According to RPBE ΔSCF on r2SCAN+rVV10 geometries, a surface Co atom (bonded to 9 Co, and to 2 C and Co of the adsorbate; 0.3 Å above the adsorbate-free surface's top heavy atom) beside the adsorbed product of the step CCTBA → CO* + C11H10Co2O5* (CCTBA dissociates at its Co-C bond) on bare Co(0001) (coverage 1.19 per nm²) (remark: its lab check passed, but had no case like this; its calibration, in a metal, may not carry over; the product may have lower forms; about the mean of a spin-split line) has an EB(Co 2p3/2) (EF = 0, calibrated to one experimental line) of 777.95 eV.